Calculated properties

With r²SCAN+rVV10, we obtain for one H2 molecule in amorphous phase of SnO2 (at one cell's bottleneck, in a ring of 4 Sn and 4 O atoms, centred 1.57 Å from the nearest atom of the undisturbed glass, closest contact H to O 1.82 Å, at the transition state) (remark: a learned potential made the glass; bonds of the glass change; for the intact gas, which may also react with the glass) a harmonic wavenumber of the guest with the glass held still (highest mode) of 4250 cm-1, a harmonic wavenumber of the guest with the glass held still (2nd highest mode) of 1190 cm-1, a harmonic wavenumber of the guest with the glass held still (3rd highest mode) of 780 cm-1, a harmonic wavenumber of the guest with the glass held still (4th highest mode) of 740 cm-1 and a harmonic wavenumber of the guest with the glass held still (5th highest mode) of 440 cm-1.
With HSE06, we obtain for a Ga dangling bond (backed by two As and one O) with Si in place of the Ga near the interface of Al2O3 on Ga-terminated GaAs(001) (0.5 Å from interface 2 on the GaAs side, bottom cation-terminated GaAs(001) surface in contact with Al2O3) (remark: one site in one model) a net spin moment (charge state 0) of 0.00 μB, a length of the Si atom's shortest bond, to O (charge state 0) of 1.724 Å and an intrinsic atomic orbital (IAO) charge of the Si atom (charge state 0) of 0.42 e.
With r²SCAN + harmonic transition-state theory, we obtain for a regular O atom near the interface of HfO2 on Si(001) (0.3 Å into the amorphous HfO2 from interface 1, the upper (001) face of Si against HfO2, total charge +1, reaction: H in a bond of the channel → H on the interface's O) (remark: one path at one site in one model; more than one step, with one saddle converged; only H's modes are counted; no tunnelling; not checked against measurements) a kinetic isotope effect on the forward rate, hydrogen over deuterium (at 125 °C) of 2.3, a kinetic isotope effect on the forward rate, hydrogen over deuterium (at 400 °C) of 1.7, a kinetic isotope effect on the reverse rate, hydrogen over deuterium (at 125 °C) of 5.9 and a kinetic isotope effect on the reverse rate, hydrogen over deuterium (at 400 °C) of 2.9.
Calculations on the reaction Co(acac)3* → Co(acac)2* + acac* on Co/Si-terminated CoSi(100) precovered with 14.1 Si per nm² (1.56 nm² cell, acac: acetylacetonate) with RPBE//rev-vdW-DF2 (remark: the top lies below the separated reactants or products) yield an energy of the transition state relative to the gas-phase reactant of 1.40 eV.
Calculations on anatase-type TiO2 with Ti-site co-doping by 1 Al and 1 V per 16 formula units (zero-stress geometry in Pm, lowest-energy atomic arrangement found, directions of the perfect anatase cell, taking a ≤ b) with PBEsol on r²SCAN+rVV10 geometries (remark: not checked against measurements) yield a mean Born effective charge of Ti along a of 6.50 e, a mean Born effective charge of Ti along b of 6.39 e, a mean Born effective charge of Ti along c of 5.67 e, a mean Born effective charge of Al along a of 4.39 e, a mean Born effective charge of Al along b of 3.66 e and a mean Born effective charge of Al along c of 3.38 e.
Calculations on the reaction CHC(O)CC(CH)O* → CHC(O)CCO* + CH* on Ir(100) with rev-vdW-DF2 (remark: this method missed its lab check) yield an activation barrier from the adsorbed reactant of 0.84 eV.
Calculations on the etch step (*O)3Si(OH) + HF(g) + H2O(g) → (*O)2SiF(OH) + *OH + H2O(g) (HF breaking the Si-O back bond, with H2O as the proton's relay) on α-quartz SiO2(10-10) with 7.6 × 10¹⁴ vicinal silanols cm⁻² (A_cell = 1.31 nm²) with RPBE//r²SCAN+rVV10 (remark: r2SCAN+rVV10 missed its lab check on barriers; a higher saddle may lie on the way) yield an activation barrier (from the adsorbed state) of 2.53 eV, a transition-state energy (relative to the separated reactants) of 1.94 eV and a reverse barrier (from the adsorbed products) of 0.97 eV.
Calculations on ZnSe (F-43m) with Cu on 6.25% of the Zn sites (1.4×10²¹ cm⁻³) (periodic array of neutral dopants, at the undoped r2SCAN lattice) with r2SCAN (remark: not checked against measurements) yield a mean linear lattice strain if the cell were freed of -0.267 %, a linear lattice strain per dopant density of -1.94 Å³ and a calculated change in the band gap from the dopants' lattice strain alone of 0.034 eV.